Calculated properties

Within RPBE//rev-vdW-DF2, the reaction AlCl* → Al* + Cl* on Mo(111) is found to have an activation barrier from the adsorbed reactant of 0.07 eV and an energy of the transition state relative to the gas-phase reactant of -2.98 eV.
Within rev-vdW-DF2, CH3C(C)CHC(CH)CH3(ads) → CH3C(CH)CHC(C)CH2(ads) + H(ads) on the Ru(10-15) surface (remark: this method missed its lab check) is found to have an activation barrier from the adsorbed reactant of 0.08 eV.